First-principles data

* C2H2KN5O2 (P21/c): r²SCAN+rVV10 mean K Bader volume 20.0 Å³, mean C Bader volume 8.5 Å³, mean O Bader volume 16.2 Å³, mean N Bader volume 12.4 Å³, mean H Bader volume 4.8 Å³
* Ta5Ge (Cmmm): DFT-r2SCAN unscreened free-carrier plasma energy ħω_p 3.65 eV, minimum unscreened ħω_p over polarizations 3.07 eV, lowest plasmon energy ħω_pl 21.63 eV, solar absorptance of an opaque sample 41 %, visible transmittance T_vis at a film thickness of 10 nm 19 %, energy width ΔE of the hyperbolic window 0.00 eV
* Co₅Mn₃ (#65): DFT-r2SCAN Mn 3d projected DOS at the Fermi level (states/eV per Mn atom) 0.43, Co 3d projected DOS at the Fermi level (states/eV per Co atom) 0.30
* AuBa₂P (#166): r²SCAN+rVV10 shifted to the HSE06 gap static refractive index n(0) 3.08, high-frequency relative permittivity 9.48, real refractive index (589 nm) 3.90, long-wavelength birefringence 0.158, double refraction for 589 nm light 0.138, threshold energy for direct absorption of 1 per micrometer 1.18 eV
* Zn₁₂Au₆Ba (#166): DFT-r2SCAN nearest-neighbour spacing d(Zn–Zn) 2.55 Å, first-neighbor distance r(Au–Zn) 2.60 Å, first-neighbor distance r(Ba–Zn) 3.38 Å
* AlPd₂Ca₈ (#12): DFT-r2SCAN EFG tensor eigenvalue V_zz for Pd -2.02 ×10²¹ V/m², Pd-site field-gradient asymmetry parameter 0.16, magnitude of C_Q(Pd) 32.2 MHz, highest ν_NQR(Pd) 9.62 MHz, EFG tensor eigenvalue V_zz for Al -0.40 ×10²¹ V/m², Al-site field-gradient asymmetry parameter 0.71
* LiNO₃·3H₂O (#63): DFT-HSE06 calculated bandgap energy 5.45 eV
* HfMoGa2 (Pnma): DFT-r2SCAN 5d-projected electron count per Hf site in the occupied bands 3.1, mean energy of the filled hafnium 5d states measured from the Fermi level -2.59 eV, 4d-projected electron count per Mo site in the occupied bands 5.3, mean energy of the filled molybdenum 4d states measured from the Fermi level -2.43 eV, 4s-projected electron count per Ga site in the occupied bands 1.0, mean energy of the filled gallium 4s states measured from the Fermi level -7.50 eV
* Os₂RaF₁₂ (#2): r²SCAN+rVV10 shifted to the HSE06 gap refractive index for 589 nm light polarised at an angle of 48° to the a-axis 1.68, index of refraction at 15° to the b-axis for a wavelength of 589 nm 1.70, refractive index at 37° from [001] at a wavelength of 589 nm 1.71
* Sc3ZrSi8 (Pmm2): DFT-r2SCAN unscreened free-carrier plasma energy ħω_p 4.50 eV, minimum unscreened ħω_p over polarizations 2.63 eV, lowest plasmon energy ħω_pl 17.42 eV, solar absorptance of an opaque sample 43 %, visible transmittance T_vis at a film thickness of 10 nm 22 %, energy width ΔE of the hyperbolic window 0.00 eV
* CoLa₂Ba (#164): DFT-r2SCAN (remark: metallic, and in good metals electrons carry most of the heat) K/μ 2.53, v_l 2.47 km/s, shear wave velocity 1.25 km/s, mean sound velocity v_m 1.41 km/s, Debye temperature (Θ_D) 126 K, κ_L,min 0.25 W/(m·K)
* Ag₂LuErO₄ (#164): DFT-r2SCAN energy separation ΔE to the next valence band 0.00 eV